Task: estimate the DFT-r2SCAN result for the vacancy–vacancy complex (VO–VO) in α-quartz silica [P3₂21] (spin-polarized, total moment 0 μB at charge state +2 and 1 μB at charge state +1) (remark: one charge is never the lowest (negative U); an unsure charge correction; this method missed its lab check).
Answer: ε(+2/+1) − E_v 2.66 eV and E_c − ε(+2/+1) 3.95 eV

Q: What does DD-r²SCAN give for interstitial Mo in zinc-blende GaAs [F-43m] (net spin 1 μB at charge +1 and 0 μB at charge 0)?
A: The ε(+1/0) − E_v is 0.85 eV and the donor ionization energy (+1/0) is 0.50 eV.

Q: What does DD-r²SCAN give for the Au–Te complex (AuSi–TeSi) in diamond cubic silicon [Fd3̄m] (lowest-energy configuration for each charge state)?
A: The acceptor ionization energy (0/-1) is 0.92 eV, the rate of change with pressure of E_T − E_V for the (0/-1) level is -2 meV/GPa and the pressure dependence of the (0/-1) level depth below E_C, d(E_C − E_T)/dP is -15 meV/GPa.

Task: estimate the DFT-r2SCAN result for the Hf–Si complex (HfAl–SiAl) in wurtzite aluminum nitride (lowest-energy configuration for each charge state) (remark: its two charges lie on unlike sites or axes; not checked against measurements).
Answer: acceptor ionization energy (0/-1) 4.32 eV, rate of change with pressure of E_T − E_V for the (0/-1) level 26 meV/GPa and pressure dependence of the (0/-1) level depth below E_C, d(E_C − E_T)/dP 16 meV/GPa